{"compound": "Nb4GaSe8(001) slab", "space_group": "F-43m", "system": "10.4 Å thick film", "method": "DFT-PBEsol", "⟨d_NN⟩ [Å]": 2.480, "height difference between the highest and lowest nuclei in the film [Å]": 8.183, "shortest nearest-neighbor distance [Å]": 2.434}
{"compound": "wurtzite MgS", "space_group": "P63mc", "system": "(10-10) surface, 3.5 Å film", "method": "DFT-r2SCAN", "⟨d_NN⟩ [Å]": 2.351, "height difference between the highest and lowest nuclei in the film [Å]": 1.544, "shortest nearest-neighbor distance [Å]": 2.351}
{"compound": "NiCoGe2(010) slab", "space_group": "Pmc2_1", "system": "11.7 Å thick film", "method": "DFT-r2SCAN", "⟨d_NN⟩ [Å]": 2.303, "height difference between the highest and lowest nuclei in the film [Å]": 10.43, "shortest nearest-neighbor distance [Å]": 2.266}
{"compound": "tetragonal zircon VBiO4(110) slab", "system": "7.7 Å thick film", "method": "DFT-r2SCAN", "⟨d_NN⟩ [Å]": 1.818, "height difference between the highest and lowest nuclei in the film [Å]": 7.002, "shortest nearest-neighbor distance [Å]": 1.670}
{"compound": "W6Ta(010) slab", "space_group": "Fmmm", "system": "11.2 Å thick film", "method": "DFT-r2SCAN", "⟨d_NN⟩ [Å]": 2.709, "height difference between the highest and lowest nuclei in the film [Å]": 9.231, "shortest nearest-neighbor distance [Å]": 2.673}
{"compound": "CdPbTe2(10-10) slab", "space_group": "R-3m", "system": "3.9 Å thick film", "method": "DFT-PBE", "⟨d_NN⟩ [Å]": 2.858, "height difference between the highest and lowest nuclei in the film [Å]": 3.892, "shortest nearest-neighbor distance [Å]": 2.666}
{"compound": "Ba2AlAs", "space_group": "Amm2", "system": "(010) surface, 12.7 Å film", "method": "DFT-PBE", "⟨d_NN⟩ [Å]": 3.046, "height difference between the highest and lowest nuclei in the film [Å]": 10.33, "shortest nearest-neighbor distance [Å]": 2.611}
{"compound": "orthorhombic NiTiSi(001) slab", "system": "10.5 Å thick film", "method": "DFT-PBE", "⟨d_NN⟩ [Å]": 2.398, "height difference between the highest and lowest nuclei in the film [Å]": 9.270, "shortest nearest-neighbor distance [Å]": 2.274}
{"compound": "CuAuSb(010) slab", "space_group": "Pmm2", "system": "14.7 Å thick film", "method": "DFT-PBEsol", "⟨d_NN⟩ [Å]": 2.640, "height difference between the highest and lowest nuclei in the film [Å]": 13.13, "shortest nearest-neighbor distance [Å]": 2.436}
{"compound": "NbTaAsP(010) slab", "space_group": "Imm2", "system": "5.1 Å thick film", "method": "DFT-PBEsol", "⟨d_NN⟩ [Å]": 2.499, "height difference between the highest and lowest nuclei in the film [Å]": 3.397, "shortest nearest-neighbor distance [Å]": 2.444}
{"compound": "Ga5As4Sb", "space_group": "R3m", "system": "(11-20) surface, 6.1 Å film", "method": "DFT-PBEsol", "⟨d_NN⟩ [Å]": 2.466, "height difference between the highest and lowest nuclei in the film [Å]": 4.938, "shortest nearest-neighbor distance [Å]": 2.429}
{"compound": "NaCsF2(11-20) slab", "space_group": "R-3m", "system": "5.7 Å thick film", "method": "DFT-PBE", "⟨d_NN⟩ [Å]": 2.466, "height difference between the highest and lowest nuclei in the film [Å]": 4.413, "shortest nearest-neighbor distance [Å]": 2.250}
{"compound": "BiSbSe2Te", "space_group": "R3m", "system": "2D slab, thickness of 2 layers", "method": "r²SCAN+D3(BJ)", "⟨d_NN⟩ [Å]": 2.898, "height difference Δz between the highest and lowest atoms [Å]": 17.12, "average layer-to-layer distance [Å]": 9.920}
{"compound": "wurtzite AlP(10-10) slab", "system": "10.0 Å thick film", "method": "DFT (LDA)", "⟨d_NN⟩ [Å]": 2.311, "height difference between the highest and lowest nuclei in the film [Å]": 8.163, "shortest nearest-neighbor distance [Å]": 2.245}
{"compound": "GaAgSeTe(11-20) slab", "space_group": "P3m1", "system": "5.8 Å thick film", "method": "DFT-PBEsol", "⟨d_NN⟩ [Å]": 2.508, "height difference between the highest and lowest nuclei in the film [Å]": 5.233, "shortest nearest-neighbor distance [Å]": 2.427}
{"compound": "AlGaPSb", "system": "film with its surfaces parallel to the (11-20) planes, approximately 8 Å thick, indexed in the ordered unit cell, with N on the outermost Sb sites", "method": "DFT-PBE", "⟨d_NN⟩ [Å]": 2.167, "height difference Δz between the highest and lowest atoms [Å]": 5.752, "separation between a replacement atom and the closest atom in the rest of the thin film [Å]": 1.835}
{"compound": "CdPt3", "space_group": "Pm-3m", "system": "(111) surface, 4.6 Å film", "method": "DFT-PBEsol", "⟨d_NN⟩ [Å]": 2.739, "height difference between the highest and lowest nuclei in the film [Å]": 2.966, "shortest nearest-neighbor distance [Å]": 2.702}
{"compound": "HfO2", "system": "film with its surfaces parallel to the (001) planes, thickness of about 8 Å, with substitution of the outermost O by S", "method": "DFT-PBEsol", "⟨d_NN⟩ [Å]": 2.123, "height difference Δz between the highest and lowest atoms [Å]": 8.221, "separation between a replacement atom and the closest atom in the rest of the thin film [Å]": 2.412}
{"compound": "L10 NiCu", "space_group": "P4/mmm", "system": "(110) surface, 10.3 Å film", "method": "DFT (LDA)", "⟨d_NN⟩ [Å]": 2.409, "height difference between the highest and lowest nuclei in the film [Å]": 8.612, "shortest nearest-neighbor distance [Å]": 2.375}
{"compound": "WSeTe", "space_group": "P63mc", "system": "sheet, 2 layers", "method": "rev-vdW-DF2", "⟨d_NN⟩ [Å]": 2.615, "height difference Δz between the highest and lowest atoms [Å]": 10.32, "average layer-to-layer distance [Å]": 6.805}
{"compound": "RuTe2(001) slab", "space_group": "Pa-3", "system": "12.9 Å thick film", "method": "DFT-PBE", "⟨d_NN⟩ [Å]": 2.611, "height difference between the highest and lowest nuclei in the film [Å]": 11.28, "shortest nearest-neighbor distance [Å]": 2.535}
{"compound": "LiBO2(010) slab", "space_group": "P2_1/c", "system": "8.7 Å thick film", "method": "DFT-r2SCAN", "⟨d_NN⟩ [Å]": 1.484, "height difference between the highest and lowest nuclei in the film [Å]": 6.764, "shortest nearest-neighbor distance [Å]": 1.313}
{"compound": "HfNbCrN3", "space_group": "P3m1", "system": "(11-20) surface, 6.3 Å film", "method": "DFT-PBE", "remark": "doubtful", "⟨d_NN⟩ [Å]": 2.001, "height difference between the highest and lowest nuclei in the film [Å]": 4.715, "shortest nearest-neighbor distance [Å]": 1.837}
{"compound": "TiSi2-type TiGe2(001) slab", "system": "10.9 Å thick film", "method": "DFT-PBEsol", "⟨d_NN⟩ [Å]": 2.613, "height difference between the highest and lowest nuclei in the film [Å]": 8.975, "shortest nearest-neighbor distance [Å]": 2.563}
{"compound": "NbW2S4Se2", "space_group": "Cm", "system": "2D slab, thickness of 2 layers", "method": "PBE+D3(BJ)", "⟨d_NN⟩ [Å]": 2.444, "height difference Δz between the highest and lowest atoms [Å]": 9.443, "average layer-to-layer distance [Å]": 6.066}
{"compound": "SnO2(0001) slab", "space_group": "P3_221", "system": "10.4 Å thick film", "method": "DFT-PBEsol", "⟨d_NN⟩ [Å]": 1.945, "height difference between the highest and lowest nuclei in the film [Å]": 8.198, "shortest nearest-neighbor distance [Å]": 1.922}
{"compound": "tetragonal SrTiO3", "space_group": "I4/mcm", "system": "(100) surface, 8.2 Å film", "method": "DFT-PBEsol", "⟨d_NN⟩ [Å]": 1.991, "height difference between the highest and lowest nuclei in the film [Å]": 7.502, "shortest nearest-neighbor distance [Å]": 1.753}
{"compound": "CaCO(100) slab", "space_group": "I4mm", "system": "5.4 Å thick film", "method": "DFT-PBEsol", "⟨d_NN⟩ [Å]": 1.659, "height difference between the highest and lowest nuclei in the film [Å]": 4.282, "shortest nearest-neighbor distance [Å]": 1.221}
{"compound": "CoTiSi(10-10) slab", "space_group": "P-62m", "system": "10.3 Å thick film", "method": "DFT-PBEsol", "⟨d_NN⟩ [Å]": 2.386, "height difference between the highest and lowest nuclei in the film [Å]": 9.221, "shortest nearest-neighbor distance [Å]": 2.271}
{"compound": "ZnSiN2(11-20) slab", "space_group": "R-3m", "system": "4.3 Å thick film", "method": "DFT-PBE", "remark": "doubtful: the cell's symmetry or starting geometry may have kept it from a lower structure", "⟨d_NN⟩ [Å]": 1.939, "height difference between the highest and lowest nuclei in the film [Å]": 3.070, "shortest nearest-neighbor distance [Å]": 1.843}
{"compound": "SnNiCuAg(100) slab", "space_group": "Pmn2_1", "system": "6.7 Å thick film", "method": "DFT-PBE", "⟨d_NN⟩ [Å]": 2.669, "height difference between the highest and lowest nuclei in the film [Å]": 4.855, "shortest nearest-neighbor distance [Å]": 2.617}
{"compound": "β-Si3N4(0001) slab", "system": "7.3 Å thick film", "method": "DFT-PBEsol", "⟨d_NN⟩ [Å]": 1.687, "height difference between the highest and lowest nuclei in the film [Å]": 6.422, "shortest nearest-neighbor distance [Å]": 1.614}